DFT results

Ta2Co2AlAs (tantalum cobalt aluminum arsenide) [Ama2] was studied in DFT (r2SCAN) (remark: doubtful), where its m_e* equals 2.05 m_0.
Zn5SnS3TeSe2 [Cm] was studied in DFT (r2SCAN), where its m_e* equals 0.28 m_0.